RbNa2Th6Mg8P8N6H (R3m) by r2SCAN+rVV10 -> volume 20.1 Å³/atom
sodium tantalum telluride NaTaTe2 (P63/mmc) by r2SCAN+rVV10 -> volume 24.8 Å³/atom